Computed values

HSE06 hybrid DFT predicts that tetragonal Ni2CuGa (space group P4/mmm) has a wavenumber of the lowest-lying optical phonon at the Brillouin zone centre (negative if imaginary) of 147.5 cm-1.

HSE06+D3 predicts that 2H-tungsten diselenide (+3% [11-20]/[0001] shear strain) has a wavenumber of the lowest-lying optical phonon at the Brillouin zone centre (negative if imaginary) of 18.07 cm-1.

PET-OMat-S (machine-learned potential) predicts that Ga3Al2N4P (space group Cm) (-1% biaxial strain in the (010) plane) has a wavenumber of the lowest-lying optical phonon at the Brillouin zone centre (negative if imaginary) of 101.0 cm-1.

HSE06 hybrid DFT gives trigonal Ca2YS3 (space group P-3m1) (uniaxial strain ∥ [0001]: -3%) a wavenumber of the lowest-lying optical phonon at the Brillouin zone centre (negative if imaginary) of 125.4 cm-1.

DFT (PBEsol) predicts that trigonal Ga2AlNP2 (space group P3m1) has a wavenumber of the lowest-lying optical phonon at the Brillouin zone centre (negative if imaginary) of 71.64 cm-1.

HSE06 hybrid DFT gives tetragonal Zn4IrCu (space group I4/mmm) a wavenumber of the lowest-lying optical phonon at the Brillouin zone centre (negative if imaginary) of 44.57 cm-1.

r2SCAN meta-GGA predicts that rhombohedral NaGdSe2 (space group R-3m) has a wavenumber of the lowest-lying optical phonon at the Brillouin zone centre (negative if imaginary) of 108.1 cm-1.

r2SCAN meta-GGA gives tetragonal AgIn3Sb2Te2 (space group P-4m2) a wavenumber of the lowest-lying optical phonon at the Brillouin zone centre (negative if imaginary) of 28.77 cm-1.

HSE06 hybrid DFT gives rhombohedral Li2TlPBr6 (space group R-3) a wavenumber of the lowest-lying optical phonon at the Brillouin zone centre (negative if imaginary) of -38.10 cm-1.

r2SCAN+D3(BJ) predicts that InGa3Te2S2 (space group P3m1) (+3.38% shear strain between [1-100] and [11-20]) has a wavenumber of the lowest-lying optical phonon at the Brillouin zone centre (negative if imaginary) of 18.96 cm-1.

r2SCAN meta-GGA gives rhombohedral Pb3Sn2SeTe4 (space group R-3m) (+1.6% biaxial (11-20) strain at constant perpendicular cell length) a wavenumber of the lowest-lying optical phonon at the Brillouin zone centre (negative if imaginary) of -46.09 cm-1.

PET-OMAD-S (machine-learned potential) predicts that rhombohedral potassium azide (KN3) (space group R-3m) has a wavenumber of the lowest-lying optical phonon at the Brillouin zone centre (negative if imaginary) of 123.7 cm-1.

r2SCAN meta-GGA predicts that monoclinic Cd4SeTe3 (space group Pm) has a wavenumber of the lowest-lying optical phonon at the Brillouin zone centre (negative if imaginary) of 28.34 cm-1.

r2SCAN+D3(BJ) gives 1T-vanadium disulfide a wavenumber of the lowest-lying optical phonon at the Brillouin zone centre (negative if imaginary) of 137.5 cm-1.

DFT-LDA predicts that orthorhombic Pb3SnS2Se2 (space group Cmmm) (at a pressure of 6 GPa) has a wavenumber of the lowest-lying optical phonon at the Brillouin zone centre (negative if imaginary) of 36.51 cm-1.

DFT (PBEsol) predicts that monoclinic Ga3AlPN3 (space group Pm) (+1.6% axial strain along [100] at fixed cross-section) has a wavenumber of the lowest-lying optical phonon at the Brillouin zone centre (negative if imaginary) of 94.39 cm-1.

r2SCAN meta-GGA predicts that rhombohedral CaNi4O8 (space group R-3m) (+1.5% biaxial (0001) strain at constant perpendicular cell length) has a wavenumber of the lowest-lying optical phonon at the Brillouin zone centre (negative if imaginary) of 142.5 cm-1.

PET-MAD-S 1.6 (machine-learned potential) predicts that rhombohedral Ag2CdSnBr6 (space group R3) has a wavenumber of the lowest-lying optical phonon at the Brillouin zone centre (negative if imaginary) of 31.11 cm-1.

MACE-MPA-0 (machine-learned potential) predicts that orthorhombic SrO3 (space group Aea2) (remark: doubtful: it relaxed to a cell whose proportions differ from the given one's by over 8%) has a wavenumber of the lowest-lying optical phonon at the Brillouin zone centre (negative if imaginary) of 83.23 cm-1.

HSE06 hybrid DFT gives monoclinic PbZn3S2Se2 (space group Pm) a wavenumber of the lowest-lying optical phonon at the Brillouin zone centre (negative if imaginary) of 35.44 cm-1.

r2SCAN meta-GGA predicts that monoclinic RbNaZnS2 (space group C2/c) (using the CsNaZnS2 cell parameters) has a wavenumber of the lowest-lying optical phonon at the Brillouin zone centre (negative if imaginary) of 32.11 cm-1, a mean electronic dielectric constant ε∞ of 3.682 and a directionally averaged long-wavelength refractive index of 1.919.

r2SCAN meta-GGA gives trigonal ScIn2GaN4 (space group P3m1) a wavenumber of the lowest-lying optical phonon at the Brillouin zone centre (negative if imaginary) of 67.12 cm-1, an average κL at 300 K of 50.37 W/m-K, a 300 K lattice thermal conductivity (LTC) transverse to the c axis of 58.73 W/m-K, a lattice contribution to the c-axis thermal conductivity at 300 K of 33.65 W/m-K and a Tr(κL)/3 at 300 K with zero isotopic mass variance of 51.07 W/m-K.

r2SCAN meta-GGA predicts that cubic EuMgZnAl (space group F-43m) (at a pressure of 1.5 GPa) has a wavenumber of the lowest-lying optical phonon at the Brillouin zone centre (negative if imaginary) of 119.8 cm-1.

DFT (PBEsol) predicts that tetragonal lithium orthoniobate (Li3NbO4) (space group I4/mmm) (+1.5% biaxial (110) strain at constant perpendicular cell length) has a wavenumber of the lowest-lying optical phonon at the Brillouin zone centre (negative if imaginary) of -158.9 cm-1.